tetragonal magnesium zinc carbide (MgZnC) (P4222, No. 93) by r2SCAN0 -> median optical transition energy E_med 6.120 eV
orthorhombic Cu1 F1 O2 (C2221, No. 20), (001) biaxial strain, ε = -2% by rev-vdW-DF2 -> DOS within ~0.2 eV of EF 0.188 states/eV per atom, strain energy 4.010 meV atom⁻¹, average in-plane stress (σxx + σyy)/2 (tensile > 0) -2.575 GPa